Computed values

According to revPBE, Zr2Ti3N5 (space group R-3m) (at 1.5 GPa) has an average DOS within approximately ±0.2 eV of the Fermi level of 0.391 states/eV per atom.
At the PBEsol level, the Ti-Au compound TiAu4 (space group I4/m) (remark: doubtful) shows an average DOS within approximately ±0.2 eV of the Fermi level of 0.498 states/eV per atom.
At the LDA level, the Fe-Ir-Co compound Fe2IrCo (space group Cmmm) shows an average DOS within approximately ±0.2 eV of the Fermi level of 1.013 states/eV per atom, a spin polarization ratio near the Fermi energy of -10.90 % and a maximum site-projected spin moment of 2.516 Bohr magnetons.
According to SCAN, the lead carbide PbC3 (space group P-4m2) has an average DOS within approximately ±0.2 eV of the Fermi level of 0.313 states/eV per atom and a Fermi velocity averaged over the Fermi surface of 7.440 10⁵ m/s.